Simulation summary

RuAl [Pm-3m], disorder due to antisite defects, S = 0.91 on a scale from 0 (random) to 1 (ordered), ferromagnetic start, no lattice vibrations, directional average; r²SCAN + Kubo-Greenwood on PBEsol geometries (remark: not checked against measurements; this functional tends to overestimate metals' moments); residual resistivity of one spin channel alone (spin parallel to the starting moments) 88 μΩ cm; residual resistivity of one spin channel alone (spin antiparallel to the starting moments) 82 μΩ cm
OsSi [Pm-3m], randomly placed Os atoms on Si sites, 6.1 per 100 lattice sites, or 12% of the Si sites, begun with parallel moments, atoms at rest, averaged over directions; PBEsol + Kubo-Greenwood (remark: spin-orbit coupling, which is left out, would probably raise it; relaxed without spin); residual resistivity of one spin channel alone (spin parallel to the starting moments) 310 μΩ cm; residual resistivity of one spin channel alone (spin antiparallel to the starting moments) 310 μΩ cm
VSi2 [P6_222], O atoms dispersed at random in the lattice interstices, 12.2 for every 100 sites of the host lattice, starting from ferromagnetic order, stationary atoms, mean over transport directions; LDA + Kubo-Greenwood on PBEsol geometries (remark: not checked against measurements; the true value may be far higher, owing to localization; the host has few or slow carriers, so it may be off severalfold; the interstitials may not be on their most stable site; another site could change it twofold or more); residual resistivity of one spin channel alone (spin parallel to the starting moments) 610 μΩ cm; residual resistivity of one spin channel alone (spin antiparallel to the starting moments) 610 μΩ cm
MoSi2 [I4/mmm], antisite disorder, long-range order parameter 0.76, where 1 is ordered and 0 random, begun with parallel moments, atoms at rest, averaged over directions; PBEsol + Kubo-Greenwood (remark: not checked against measurements; the true value may be far higher, owing to localization; the host has few or slow carriers, so it may be off severalfold; run without spin, though such a defect may be magnetic; relaxed without spin); residual resistivity of one spin channel alone (spin parallel to the starting moments) 800 μΩ cm; residual resistivity of one spin channel alone (spin antiparallel to the starting moments) 800 μΩ cm